Computed values

PBEsol on r²SCAN+rVV10 geometries gives rutile TiO₂ codoped with 2 Ga_Ti and 2 Sb_Ti per 8 f.u. (lowest arrangement found, stress-free, space group Cmmm, the ideal rutile cell's axes a ≤ b) (remark: this method missed its lab check) an optical relative permittivity parallel to a of 5.40, an ε^∞_bb of 5.40 and an ε∞ along c of 6.53.
LDA predicts that oxygen-deficient Al-doped rutile TiO₂ (2 Ti-site Al and 1 O vacancy in 16 f.u.) (lowest arrangement found, (001) film at +1% biaxial strain, space group Fmm2, the ideal rutile cell's axes a ≤ b) (remark: the same calculation in PBEsol on the r2SCAN+rVV10 structure missed its lab check; the rutile cell can't hold a distortion that may lower it) has an optical relative permittivity parallel to a of 6.19, an ε^∞_bb of 6.19 and an ε∞ along c of 7.72.